DFT results

Q: What does MACE-MPA-0 (machine-learned potential) give for Au5Cu3 (P4/mmm, #123)?
A: The c44 is 44.71 GPa, the Poisson's ratio νH in the Hill approximation is 0.400, the speed of sound (longitudinal, polycrystalline) is 3.314 km/s, the vt (polycrystal) is 1.351 km/s and the Debye temperature from elastic constants is 181.2 K.

Q: What does PET-OMat-S (machine-learned potential) give for SrCo2Sb2 (I4/mmm, #139)?
A: The c44 is 34.46 GPa, the Poisson's ratio νH in the Hill approximation is 0.278, the speed of sound (longitudinal, polycrystalline) is 3.956 km/s, the vt (polycrystal) is 2.194 km/s and the Debye temperature from elastic constants is 261.9 K.

Q: What does GGA-PBEsol give for Ga2CrAlO6 (R3, #146)?
A: The c44 is 109.5 GPa, the highest Gamma-point phonon wavenumber of the calculated cell is 685.5 cm-1, the maximum site-projected spin moment is 2.783 Bohr magnetons, the E_MCA (positive: easy axis, negative: easy plane) is 0.001 meV atom⁻¹, the magnetocrystalline anisotropy constant K (K > 0 for an easy axis) is 0.022 MJ/m³ and the atomic orbital magnetic moment (most magnetic element) is -0.032 Bohr magnetons.

Q: What does PET-OMat-S (machine-learned potential) give for GaAlNP (P3m1, #156)?
A: The c44 is 41.15 GPa, the Poisson's ratio νH in the Hill approximation is 0.276, the hardness (Vickers, empirical estimate) is 7.852 GPa, the speed of sound (longitudinal, polycrystalline) is 6.746 km/s, the vt (polycrystal) is 3.752 km/s and the Debye temperature from elastic constants is 494.5 K.

In experiments on YbAgGe (P-62m), the C44 is 34.4 GPa (ZrNiAl type, single crystal, 4.2 K, ultrasonic phase comparison).
Task: estimate the MACE-MPA-0 (machine-learned potential) result for YbAgGe (P-62m).
Answer: c44 42.83 GPa, Poisson's ratio νH in the Hill approximation 0.281, speed of sound (longitudinal, polycrystalline) 3.357 km/s, vt (polycrystal) 1.852 km/s and Debye temperature from elastic constants 221.1 K

Task: estimate the MACE-MPA-0 (machine-learned potential) result for Hf6NO (P-31c).
Answer: c44 72.31 GPa and Poisson's ratio νH in the Hill approximation 0.311

Q: What does HSE give for LiAgAl2S4 (I-4, #82)?
A: The c44 is 33.77 GPa, the Poisson's ratio νH in the Hill approximation is 0.313, the speed of sound (longitudinal, polycrystalline) is 5.427 km/s, the vt (polycrystal) is 2.829 km/s and the Debye temperature from elastic constants is 343.8 K.

Q: What does PET-MAD-S 1.6 (machine-learned potential) give for BaYPd2Ga2 (P-3m1)?
A: The c44 is 19.02 GPa, the Poisson's ratio νH in the Hill approximation is 0.348, the speed of sound (longitudinal, polycrystalline) is 3.656 km/s, the vt (polycrystal) is 1.763 km/s and the Debye temperature from elastic constants is 206.4 K.

Task: estimate the PET-OMAD-S (machine-learned potential) result for Y2Pt2Bi (P4/mbm, #127).
Answer: c44 44.82 GPa, Poisson's ratio νH in the Hill approximation 0.331, speed of sound (longitudinal, polycrystalline) 3.616 km/s, vt (polycrystal) 1.816 km/s and Debye temperature from elastic constants 216.3 K

Q: What does MACE-MPA-0+D3(BJ) (machine-learned potential) give for YAgSe2 (P-3m1)?
A: The c44 is 17.80 GPa, the Poisson's ratio νH in the Hill approximation is 0.343, the speed of sound (longitudinal, polycrystalline) is 3.956 km/s, the vt (polycrystal) is 1.932 km/s and the Debye temperature from elastic constants is 226.0 K.

Task: estimate the GGA-PBEsol result for K2Hg2AsSb (P3m1, #156).
Answer: c44 10.31 GPa, Poisson's ratio νH in the Hill approximation 0.238, speed of sound (longitudinal, polycrystalline) 2.808 km/s, vt (polycrystal) 1.645 km/s and Debye temperature from elastic constants 171.7 K

Task: estimate the PET-OMat-S (machine-learned potential) result for MnNiZn4Cd2 (P4/mmm, #123).
Answer: c44 43.25 GPa, highest Gamma-point phonon wavenumber of the calculated cell 208.8 cm-1, energy relative to the composition-weighted average of MnNiZn6 and MnNiCd6 in their P4/mmm forms 68.95 meV atom⁻¹, Poisson's ratio νH in the Hill approximation 0.322, speed of sound (longitudinal, polycrystalline) 3.604 km/s and vt (polycrystal) 1.848 km/s

Q: What does SevenNet-l3i5 (machine-learned potential) give for Ca4InSnGe4 (P4/m, #83)?
A: The c44 is 19.68 GPa, the highest Gamma-point phonon wavenumber of the calculated cell is 189.0 cm-1, the Poisson's ratio νH in the Hill approximation is 0.320, the speed of sound (longitudinal, polycrystalline) is 3.848 km/s, the vt (polycrystal) is 1.980 km/s and the Debye temperature from elastic constants is 226.9 K.

Q: What does EAM (force field) give for Zr2TiAu (P4/mmm, #123)?
A: The c44 is 45.09 GPa, the Poisson's ratio νH in the Hill approximation is 0.392, the speed of sound (longitudinal, polycrystalline) is 4.244 km/s, the vt (polycrystal) is 1.789 km/s and the Debye temperature from elastic constants is 218.6 K.

Task: estimate the MACE-MPA-0 (machine-learned potential) result for Ba2MgS2I2 (I4/mmm, #139).
Answer: c44 12.82 GPa, Poisson's ratio νH in the Hill approximation 0.274, speed of sound (longitudinal, polycrystalline) 3.621 km/s, vt (polycrystal) 2.021 km/s and Debye temperature from elastic constants 209.6 K

Q: What does PET-MAD-S 1.6 (machine-learned potential) give for BaAuZnIn (R3m, #160)?
A: The c44 is 19.11 GPa, the Poisson's ratio νH in the Hill approximation is 0.311, the speed of sound (longitudinal, polycrystalline) is 3.162 km/s, the vt (polycrystal) is 1.657 km/s and the Debye temperature from elastic constants is 182.3 K.